Crystal & System & Method & Remark & Result \\
\hline
HfCp(NMe2)3 adsorbed on dried amorphous SiO2, with strained, exposed Si and 1.4 free OH per nm² & 0.69 intact molecules per nm² & r²SCAN+rVV10 & this method missed its lab check; partly dissociated, with a bond stretched by over 18%; one small patch, and a learned potential made the glass; the surface is metastable, as it has a lower form & E$_{ad}$ (negative values indicate attraction to the surface) -3.56 eV \\
Si(100)-(2×1) with one Br on each dimer atom and adsorbed NH$_3$ & 0.85 intact molecules per nm² & ωB97M-V//r²SCAN+rVV10 & not checked against measurements & E$_{ad}$ (negative values indicate attraction to the surface) -0.19 eV \\
Mo(321) with adsorbed MoOBr$_2$ & - & optB88-vdW//rev-vdW-DF2 & the same calculation in rev-vdW-DF2 missed its lab check; a pose with a barely broken bond is lower; some starts fell apart, so it may be short-lived & adsorption energy, with more negative values meaning stronger binding -6.35 eV; formation energy referenced to solid Mo and gas-phase HBr, H$_2$O and H$_2$ -5.73 eV \\
Al(CH3CH(CH2)CH3)Br2 adsorbed on Al-terminated γ-TiAl(110) & - & RPBE//rev-vdW-DF2 & the same calculation in rev-vdW-DF2 missed its lab check & adsorption energy, with more negative values meaning stronger binding -0.81 eV; formation energy referenced to solid Al and gas-phase HBr, CH$_4$ and H$_2$ 0.24 eV \\
AlMe2Cl adsorbed on GaN(10-10), with one F on each top Ga and one H on each top N & 1.01 intact molecules per nm² & rev-vdW-DF2//r²SCAN+rVV10 & not checked against measurements; counts from the monomer, though the vapour can be largely dimers; at best metastable, as a reacted form is lower in r2SCAN+rVV10 & E$_{ad}$ (negative values indicate attraction to the surface) -1.16 eV \\
SiCl$_4$ over chlorinated rutile TiO$_2$(110) bearing Cl at 2.6 nm⁻² in terminal and 2.6 nm⁻² in bridging sites & 0.87 intact molecules per nm² & RPA+rSE@PBEsol//r²SCAN+rVV10 & not checked against measurements; depends on the slab's thickness & E$_{ad}$ (negative values indicate attraction to the surface) -0.58 eV \\
CH$_3$(ads) on PhEt/Ru(0001) (PhEt coverage 1.3 nm⁻²) & 1.59 nm² cell, PhEt: ethylbenzene & optB88-vdW//rev-vdW-DF2 & the same calculation in rev-vdW-DF2 missed its lab check on clean surfaces & adsorption energy, with more negative values meaning stronger binding -2.17 eV \\
adsorbed Si$_2$H$_6$ on clean MgO(100) & 0.71 intact molecules per nm² & r²SCAN+rVV10 & not checked against measurements & E$_{ad}$ (negative values indicate attraction to the surface) -0.52 eV \\
Al(CH$_2$CHCH$_2$)(N(CH$_3$)$_2$)2* on Al/Co-terminated CoAl(110) & - & optB88-vdW//rev-vdW-DF2 & the same calculation in rev-vdW-DF2 missed its lab check; the program warned about an electronic state & adsorption energy, with more negative values meaning stronger binding -3.34 eV; formation energy referenced to solid Al and gas-phase CH$_4$, NH$_3$ and H$_2$ 3.00 eV \\
chlorine adatom on a clean nickel (100) surface & surface coverage 1.04 /nm² & RPBE & the same calculation in r2SCAN+rVV10 missed its lab check & E$_{ad}$ (negative values indicate attraction to the surface) -3.35 eV; E$_{ad}$ referenced to 0.5 Cl$_2$ -2.06 eV \\
MeOH adsorbed on fluorinated β-Ga2O3(010), with 2.9 terminal F and 8.7 bridging F per nm² & coverage 0.73 per nm², intact & rev-vdW-DF2//r²SCAN+rVV10 & not checked against measurements; the surface is metastable, as it has a lower form & E$_{ad}$ (negative values indicate attraction to the surface) -1.61 eV \\
Si$_3$H$_8$(ads) on Mo$_3$Si(110) with Si termination & - & optB88-vdW//rev-vdW-DF2 & the same calculation in rev-vdW-DF2 missed its lab check & adsorption energy, with more negative values meaning stronger binding -1.95 eV; formation energy relative to SiH$_4$(g) and H$_2$(g) -1.76 eV \\
Ga(NMe2)3 adsorbed on amorphous InGaZnO4 with 6.9 OH per nm² & coverage 0.86 per nm², intact & HSE06-D3//r²SCAN+rVV10 & not checked against measurements; one small patch, and a learned potential made the glass; counts from the monomer, though the vapour can be largely dimers; the surface is metastable, as it has a lower form; a bond of the surface opens & E$_{ad}$ (negative values indicate attraction to the surface) -2.78 eV \\
Cr(CO)$_6$/c-TaN(100), clean surface, distorted & 0.65 intact molecules per nm² & rev-vdW-DF2 & the same calculation in r2SCAN+rVV10 missed its lab check; the thin slab distorts; the surface is metastable, as it has a lower form; at best metastable, as a reacted form is lower in r2SCAN+rVV10 & E$_{ad}$ (negative values indicate attraction to the surface) -2.32 eV \\
Al(EtCp)I2 adsorbed on Al/Ir-terminated IrAl(110) & - & optB88-vdW//rev-vdW-DF2 & the same calculation in rev-vdW-DF2 missed its lab check & adsorption energy, with more negative values meaning stronger binding -3.45 eV; formation energy referenced to solid Al and gas-phase CH$_4$, HI and H$_2$ 1.28 eV \\
NH$_3$ on hydroxylated m-HfO$_2$(-111) (2.3 terminal OH, 2.3 bridging OH, 2.3 H$_2$O per nm²) & 0.76 intact molecules per nm² & r²SCAN+rVV10 & not checked against measurements & E$_{ad}$ (negative values indicate attraction to the surface) -1.20 eV \\